DFT results

| compound | symmetry | system | theory | remark | formation enthalpy [eV] |
|---|---|---|---|---|---|
| InAlP2 | R3m | neutral Al vacancy (site 3 of 4), 48-atom cell, from the pure elements | PBE+D3 | doubtful: it includes the strain energy of another functional's geometry | 4.95 |
| Ga3PAs2 | No. 156 | neutral arsenic self-interstitial, 36 atoms per supercell, pure elements as reference | rev-vdW-DF2 | doubtful: it includes the strain energy of another functional's geometry | 2.91 |
| HfZr3O8 | No. 25 | neutral lithium in an interstitial position, 24 atoms per supercell, pure elements as reference | MACE-MPA-0 (machine-learned potential) | - | 0.81 |
| WMoTe4 | P-6m2 | neutral Mo vacancy, under -1.5% of biaxial strain in the (0001) plane, 24-atom cell, from the pure elements | optB88-vdW | doubtful: it includes the strain energy of another functional's geometry | 2.49 |